Calculated properties

* Cd2Be2STe3 (P3m1): PET-MAD-S 1.6 (machine-learned potential) enthalpy of formation -0.44 eV/atom